DFT results

Within DFT (r2SCAN), the (101) surface of Sr2Zn7 (Cmcm) (remark: perhaps lowered by a distortion) is found to have a surface energy γ of 0.59 J m-2.